- HfTi₄Ir (C2/m): DFT (r2SCAN) Weiss temperature θW -14 K
- NbRhIrIn (I4̄m2), 193Ir Mössbauer effect: DFT (r2SCAN) quadrupole splitting ΔEQ of Ir -0.94 mm/s, EFG Vzz (Ir) -6.13 ×10²¹ V/m², η of the EFG at Ir 0.00
- SrLaFe2O6 (R32): DFT (r2SCAN) Weiss temperature θW 252 K
- PdPtAuSn (I-4m2): DFT (r2SCAN) EFG Vzz (Pt) 7.59 ×10²¹ V/m², η of the EFG at Pt 0.00
- BaPtCu (P6̄m2): DFT (r2SCAN) EFG Vzz (Pt) 21.7 ×10²¹ V/m², η of the EFG at Pt 0.00
- La₃ScAu₂ (Ibam), 197Au Mössbauer effect: DFT (r2SCAN) quadrupole splitting ΔEQ of Au -1.22 mm/s, EFG Vzz (Au) -11.3 ×10²¹ V/m², η of the EFG at Au 0.32
- FeSi (C2/m): r2SCAN + spin-orbit coupling MAE/V 0.61 MJ/m³, anisotropy energy E_ani 0.085 meV per magnetic atom
- SrFeN₂ (P2₁/c): DFT (r2SCAN) plasma frequency 1.02 eV, RMS Fermi velocity 1.60 ×10⁵ m/s, ρ0 × λ 81.6 ×10⁻¹⁶ Ω m², lowest plasma frequency ωp 0.31 eV, maximum plasma frequency 1.27 eV, resistivity × MFP along the best axis 56.4 ×10⁻¹⁶ Ω m²
- ZnSe₂O₅ (Pbcn), C-on-O substitution, site 4c at 0 0.43 0.25, in equilibrium with the phases into which the crystal would decompose: r2SCAN with HSE06 band edges (remark: further charges may be stable) formation energy at the VBM for charge state +3 1.56 eV
- BaPd(PO₄)₂ (C2/m), at 300 K: DFT (r2SCAN) phonon frequency at which cumulative κ_lat reaches 50% of the total 73 cm⁻¹
- Sc₆MnIn₂ (P6̄2m): r2SCAN + spin-orbit coupling local orbital moment on Mn for spin quantisation along the c axis 0.011 μ_B, orbital moment of Mn for a-axis magnetisation 0.013 μ_B
- NaNbSe₂ (P6₃/mmc), hole-type charge carriers: HSE06 + spin-orbit coupling peak τ-scaled power factor σS²/τ at 600 K 25 ×10¹⁰ W/(m K² s), peak τ-scaled power factor σS²/τ at 900 K 43 ×10¹⁰ W/(m K² s)
- Na3MnAs2 (Ibam): r2SCAN + spin-orbit coupling MAE/V 1.03 MJ/m³, anisotropy energy E_ani 0.92 meV per magnetic atom, magnetocrystalline anisotropy field μ₀H_A 8.0 T, magnetic hardness parameter κ 3.50, theoretical limit of the magnetic energy product (BH)_max 21 kJ/m³
- Ca₂Ni₃IrSi₄ (P4̄m2), 193Ir Mössbauer effect: DFT (r2SCAN) quadrupole splitting ΔEQ of Ir 0.03 mm/s
- AuZn₂Sn₄ (R3̄m), 197Au Mössbauer effect: DFT (r2SCAN) quadrupole splitting ΔEQ of Au 0.04 mm/s, EFG Vzz (Au) 0.41 ×10²¹ V/m², η of the EFG at Au 0.00
- Cu2GaAlSe2S2 (C2): DFT (r2SCAN) rms displacement of S along the a axis at 298 K 0.090 angstrom, RMS atomic displacement (S, b axis, 298 K) 0.092 angstrom, rms vibrational amplitude of sulfur in the c direction at 298 K 0.089 angstrom
- Fe2PdPt8 (C2/m): r2SCAN + spin-orbit coupling mL(Fe) with the spin axis along [0.32 0 1] 0.072 μ_B, mL(Pd) with the spin axis along [0.32 0 1] -0.001 μ_B, m_orb(Fe) for M ∥ b 0.071 μ_B, m_orb(Pd) for M ∥ b -0.012 μ_B
- Ca₈Ir₂Au (Cm), 193Ir Mössbauer effect: DFT (r2SCAN) quadrupole splitting ΔEQ of Ir -1.62 mm/s, EFG Vzz (Ir) -10.5 ×10²¹ V/m², η of the EFG at Ir 0.12
- C₁₄H₁₆CoO₉ (P1̄): r2SCAN+rVV10 H–O nearest-neighbor distance 0.97 angstrom, H–C nearest-neighbor distance 1.08 angstrom, C–O nearest-neighbor distance 1.25 angstrom, C–C nearest-neighbor distance 1.37 angstrom, Co–O nearest-neighbor distance 2.05 angstrom
- Rh3IrAl4 (Pmmm), 193Ir Mössbauer spectrum: DFT (r2SCAN) quadrupole splitting ΔEQ of Ir 0.50 mm/s, EFG Vzz (Ir) 3.14 ×10²¹ V/m², η of the EFG at Ir 0.47
- Hf₃N₄ (C2/m), Ta-on-Hf substitution, site 4i at 0.23 0 0.73: r2SCAN with HSE06 band edges (remark: further charges may be stable) ε(+/0) − Ev 1.88 eV
- IrMoO₆ (P2₁/c): DFT (r2SCAN) EFG Vzz (Ir) -0.63 ×10²¹ V/m², η of the EFG at Ir 0.49, unsigned quadrupole coupling constant (QCC) of Ir 12.4 MHz, highest ν_NQR(Ir) 6.43 MHz
- MoO₃-II: r2SCAN+rVV10 one-dimensional r.m.s. amplitude of vibration of molybdenum atoms at 298 K 0.069 angstrom, one-dimensional r.m.s. amplitude of vibration of oxygen atoms at 298 K 0.098 angstrom
- HfMnB₄ (P6/mmm): r2SCAN + spin-orbit coupling local orbital moment on Mn for spin quantisation along the c axis 0.038 μ_B, orbital moment of Mn for a-axis magnetisation 0.018 μ_B
- MgIr₄Si₆ (I4̄2m): DFT (r2SCAN) EFG Vzz (Ir) -5.08 ×10²¹ V/m², η of the EFG at Ir 0.70
- Cs₂LaGdO₄ (P3̄m1): r2SCAN + spin-orbit coupling orbital moment of Gd for a-axis magnetisation 0.016 μ_B, mL(Gd) with the spin axis along [−0.09 −0.18 1] 0.019 μ_B
- ordered ZnSe₀.₈S₀.₂ (R3m): DFT (r2SCAN) polaron mass for holes 0.91 m0
- Mn₂Al₅ (P6₃/mmc): r2SCAN + spin-orbit coupling MAE/V -0.29 MJ/m³, anisotropy energy E_ani -0.093 meV per magnetic atom
- 2H-MoS2 (P63/mmc), P on S's site next to Re on Mo's site: hybrid DFT (HSE06) (remark: the donor level of Re_Mo is probably too deep) binding energy of the complex for Fermi level at the conduction band minimum (positive = bound) 0.35 eV
- BaYAuSe₃ (Cmcm): HSE06 + spin-orbit coupling intrinsic Saa(900 K) -154 μV/K
- Sc₄CoRh₃ (P4/mmm): r2SCAN + spin-orbit coupling MAE/V -0.019 MJ/m³, anisotropy energy E_ani -0.016 meV per magnetic atom
- SrZn2WN4 (I-42m): DFT (r2SCAN) one-dimensional r.m.s. amplitude of vibration of strontium atoms at 0 K 0.041 angstrom, one-dimensional r.m.s. amplitude of vibration of zinc atoms at 0 K 0.043 angstrom, one-dimensional r.m.s. amplitude of vibration of tungsten atoms at 0 K 0.027 angstrom, one-dimensional r.m.s. amplitude of vibration of nitrogen atoms at 0 K 0.056 angstrom